- tetragonal BiAsS4 in I-4: DFT (LDA) harmonic average of the effective mass of holes over crystal directions 0.690 m_0